Simulation summary

compound; symmetry; theory; net magnetic moment μ [μ_B/atom]
technetium(III) bromide; P63/mcm, no. 193; r2SCAN+rVV10; 0.00
LiAu2I3; C2/m; r2SCAN+rVV10; 0.00
AgSH; Fdd2; r2SCAN meta-GGA; 0.00
VSiP; P4/nmm; DFT-LDA; 0.00